DFT results

Formula, Space group, Case, Method, Remark, Result
CaLa4Te5, I4/mmm, "neutral La-on-Ca antisite, 50-atom cell, from the pure elements", LDA, doubtful: it includes the strain energy of another functional's geometry, ΔE_f 0.15 eV
Nb4Ag3, P6/mmm, -, r2SCAN, -, volumetric mass density 9.308 g/cm³; average nearest-neighbor distance ⟨d_NN⟩ 2.656 angstrom; cell parameter a 5.245 angstrom; c-axis lattice parameter 5.206 angstrom; Ag–neighbour distance averaged over the 12 closest atoms 2.873 angstrom
Gd6FeBi2, P-62m, "Sb incorporated on the Bi sublattice, site fraction 1/6", PBEsol, doubtful, cell parameter a 8.292 angstrom; c-axis lattice parameter 4.110 angstrom; mean dopant-site bond length (CN = 9) 3.229 angstrom; per-atom volume change ΔV/V_0 -0.639 %
Y4ZnAl3, P4/mmm, "(110) surface plane, 7.5 Å thick film", HSEsol, doubtful, electronic density of states near the Fermi level (within about 0.2 eV) 0.669 states/eV per atom
La2Pd3AuAs4, C222, "Y incorporated on the La sublattice, site fraction 1/6", PBEsol, -, energy of substitution 0.80 eV
MgCd5ZnTe7, R3m, -, HSE06, -, cell parameter a 4.588 angstrom; c-axis lattice parameter 78.79 angstrom
Sn5GeSe6, C2/m, "(010) surface, 12.5 Å film", HSE06, -, CBM depth below vacuum 3.68 eV
Sc4P3N, Pm-3m, -, PBEsol, -, Debye temperature (elastic) 600.8 K
greenockite (CdS), -, "Ir incorporated on the Cd sublattice, site fraction 1/18", PBEsol, -, total spin moment per cell 3 μB; largest local spin magnetic moment μ_spin 1.343 μB
Mn2Co2Ni5, C2/m, -, TM, -, electronic density of states near the Fermi level (within about 0.4 eV) 1.031 states/eV per atom; near-E_F spin polarization -39.11 %; largest local spin magnetic moment μ_spin 3.332 μB
CsC, Pnma, "(010) surface plane, 9.8 Å thick film", PET-MAD-S 1.6+D3(BJ) (machine-learned potential), "doubtful: the cells may differ in a second way, such as a distortion that only some of them made, so their differences needn't come from the stated change", specific surface energy 0.29 J m-2
Pt5SnSb, P4/mmm, "neutral vacant Sb site, pure-element reservoirs, 28-atom supercell", r2SCAN+D3(BJ)-ATM, -, ΔE_f 3.10 eV
Zr3InN2, P63/mmc, "P incorporated on the N sublattice, site fraction 1/12", r2SCAN, -, energy of substitution 2.11 eV
Zr2VMnGe2, P-4m2, -, PBEsol, doubtful, net magnetization 0.19 Bohr magnetons per atom
MgScAu2, P63/mmc, "neutral vacant Mg site, pure-element reservoirs, 32-atom supercell", HSE06, doubtful: it includes the strain energy of another functional's geometry, ΔE_f 1.87 eV
Ge5Si3C6, Cm, -, LDA, -, electronic density of states near the Fermi level (within about 0.4 eV) 0.103 states/eV per atom